First-principles data

hexagonal V3Ag4 (space group No. 191)
functional: vdW-DF-cx
volume: 15 Å³/atom

rhombohedral In3Al2As2Sb3 (space group No. 160)
functional: r²SCAN
volume: 30 Å³/atom